{"formula": "AlN(10-10) (clean surface)", "case": "F atom (in F3S; bonded to S; one of 3 alike) of reacted SF6 (split into F3S (on N) and 3 × F (on Al)), θ = 1.08 nm⁻²", "xc": "r2SCAN+rVV10", "remark": "other products may be lower", "interatomic distance between bonded F and S atoms [Å]": 1.52, "height above the topmost non-hydrogen atom of the adsorbate-free surface [Å]": 2.3}
{"formula": "Ir(111) (clean surface)", "case": "F atom (in F3S; bonded to S; one of 3 alike) of reacted SF6 (split into F3S (on Ir) and 3 × F (on Ir)), θ = 0.98 nm⁻²", "xc": "r2SCAN+rVV10", "remark": "other products may be lower", "interatomic distance between bonded F and S atoms [Å]": 1.55, "height above the topmost non-hydrogen atom of the adsorbate-free surface [Å]": 3.1}